Simulation summary

## CuTi2Sb3 (P-4m2), +3.6% shear strain between [100] and [001]
PET-OMAD-S (machine-learned potential) results
energy relative to the unstrained structure: 3.784 meV atom⁻¹
tangential stress: 1.704 GPa

## epsilon-Ag3Sn, +1% biaxial strain in the (100) plane
PET-OMat-S (machine-learned potential) results
energy relative to the unstrained structure: 0.998 meV atom⁻¹
mean biaxial stress (tension positive): 0.800 GPa

## Si2C3 (Imma), +2.4% biaxial strain in the (010) plane
r2SCAN+D3(BJ)-ATM results
energy relative to the unstrained structure: 23.58 meV atom⁻¹
mean biaxial stress (tension positive): 13.71 GPa

## MgVBr6 (R-3), +1.5% biaxial strain in the (0001) plane
MACE-MPA-0 (machine-learned potential) results
energy relative to the unstrained structure: 1.221 meV atom⁻¹
mean biaxial stress (tension positive): 0.459 GPa

## In2GaBNP3 (P1), -2% biaxial strain in the (010) plane
PBEsol results
energy relative to the unstrained structure: 8.715 meV atom⁻¹
mean biaxial stress (tension positive): -4.010 GPa

## SnTe2 (Pa-3), -1.5% biaxial strain in the (111) plane
HSE06 results
energy relative to the unstrained structure: 0.984 meV atom⁻¹
mean biaxial stress (tension positive): -0.265 GPa

## BaNi2Zn3 (Cmcm), +2.25% shear strain between [001] and [010]
PET-OMat-S (machine-learned potential) results
energy relative to the unstrained structure: 1.232 meV atom⁻¹
tangential stress: 0.962 GPa

## W2TiMoS8 (P3m1), -0.8% biaxial strain in the (0001) plane
rev-vdW-DF2 results
energy relative to the unstrained structure: 1.941 meV atom⁻¹
mean biaxial stress (tension positive): -2.169 GPa

## W (Pm-3n), +2% uniaxial strain along [111], other dimensions held
PBEsol results
energy relative to the unstrained structure: 7.811 meV atom⁻¹
uniaxial stress (tension positive): 8.796 GPa

## Pd4NiCuSn2 (Pmmm), +4.5% shear strain between [010] and [001]
MACE-MPA-0 (machine-learned potential) results
energy relative to the unstrained structure: 5.967 meV atom⁻¹
tangential stress: 2.737 GPa

## Hf2ZrTiO8 (C2/m), +1% biaxial strain in the (001) plane
MACE-MPA-0 (machine-learned potential) results
energy relative to the unstrained structure: 2.192 meV atom⁻¹
mean biaxial stress (tension positive): 2.825 GPa

## RbKBrI (P4/mmm), +1.6% biaxial strain in the (110) plane
PET-OMat-S+D3(BJ) (machine-learned potential) results
energy relative to the unstrained structure: 2.264 meV atom⁻¹
mean biaxial stress (tension positive): 0.505 GPa